Computed values

compound & space group & theory & WF [eV] \\
\hline
Ti2AgBe2 (310) & P4/mbm & r2SCAN & 4.29 \\
Ni2ZrGe (10-13) & P63/mmc & r2SCAN & 4.03 \\